{"compound": "copper aluminum selenide (CuAlSe2)", "space_group": "Amm2", "method": "GGA-PBE", "density of states within about 0.2 eV of the Fermi level [states/eV per atom]": 0.198, "mean Fermi velocity [10⁵ m/s]": 8.410}